complex of hydrogen with germanium-site phosphorus close to where GeO2 meets (001)-oriented Ge, 3.6 Å into the Ge from interface 1 by TASK (remark: one site in one model; one charge is only metastable; the same calculation in HSE06 missed its lab check) => +2/+1 trap level above the germanium valence band edge -0.60 eV, +1/0 trap level above the germanium valence band edge -0.29 eV